Within r2SCAN, a neutral Sb monovacancy (V_Sb) in SmLi₃Sb₂ (space group P3̄m1, no. 164) (μ_Sb at the Sb-rich limit) is found to have a formation enthalpy of 3.5 eV. Oxygen incorporated on the arsenic sublattice in ordered GaAs$_{0.75}$P$_{0.25}$ (space group #215) was studied in r2SCAN with HSE06 band edges, where its ZPL energy for electron capture by the 0 charge state equals 0.92 eV, its relaxation energy for electron capture in charge state 0 equals 0.72 eV, its mean energy of the phonons coupled to electron capture by a center of charge 0 equals 8 meV, its lower bound on the HR factor for electron capture at charge 0 equals 94.5 and its configuration-coordinate crossing-point barrier for electron capture by the 0 charge state equals 0.01 eV. An interstitial lithium atom in ScI$_{3}$ (space group #148) was studied in r2SCAN+rVV10 with HSE06 band edges (remark: further charges may be stable), where its FWHM at 300 K of the luminescence from hole capture by a centre of charge 0 equals 0.34 eV. Within r2SCAN with HSE06 band edges, Mg on Ga's site in La3GaO6 (space group Cmc21) is found to have a ZPL energy for electron capture by the 0 charge state of 4.48 eV, a relaxation energy for electron capture in charge state 0 of 1.20 eV, a mean energy of the phonons coupled to electron capture by a center of charge 0 of 45 meV, a lower bound on the HR factor for electron capture at charge 0 of 26.9, a configuration-coordinate crossing-point barrier for electron capture by the 0 charge state of 2.24 eV and a peak emission energy E$_{em}$ for electron capture at charge 0 (if radiative) of 3.28 eV. Within r2SCAN, Cu$_{7}$Ag (011) (space group #47) (top layer Cu, then Cu and Ag) is found to have a work function Φ of 4.5 eV. Within r2SCAN, the (001) surface of β-Cu2P2O7 (space group C2/m) (ending in half a plane of Cu over 2 O, from the bulk band edges) is found to have a VBM depth below vacuum of 7.0 eV. Within r2SCAN+rVV10, BaGa$_{2}$Sb$_{2}$ (011) (space group #62) (top layer Sb, then Ga, from the bulk band edges) is found to have a conduction band minimum below the vacuum level of 3.5 eV. Nitrogen incorporated on the oxygen sublattice in argutite (GeO$_{2}$) (growth conditions giving the lowest defect formation energy) was studied in r2SCAN with HSE06 band edges, where its formation energy at the VBM for charge state +1 equals 2.42 eV, its formation energy at the VBM for charge state 0 equals 2.58 eV and its formation energy at the VBM for charge state -1 equals 4.99 eV. Within r2SCAN with HSE06 band edges, an interstitial hydrogen atom in Pb$_{5}$Zr$_{4}$TiO$_{15}$ (space group #8) is found to have a number of unpaired electrons in the +1 charge state of 0.00, a number of unpaired electrons in the 0 charge state of 1 and a number of unpaired electrons in the -1 charge state of 0.00. A native oxygen interstitial in RbZn$_{2}$(HPO$_{4}$)(PO$_{4}$) (space group #2) was studied in HSE06 (remark: further charges may be stable), where its E(0/+1) - E$_{VBM}$ equals 1.17 eV, its donor ionization energy (0/+1) equals 4.79 eV, its E(-2/0) - E$_{VBM}$ equals 3.38 eV and its E$_{CBM}$ - E(-2/0) equals 2.58 eV. V$_{4}$MoFe (100) (space group #123) (top layer a half layer of V$_{2}$Mo, then V$_{2}$Fe) was studied in r2SCAN, where its surface energy γ equals 3.0 J m⁻². Nd vacancy in Sr2NdTaO6 (space group P21/c) was studied in r2SCAN with HSE06 band edges (remark: 4f levels left out), where its E(-3/-2) - E$_{VBM}$ equals 1.40 eV and its E$_{CBM}$ - E(-3/-2) equals 3.87 eV.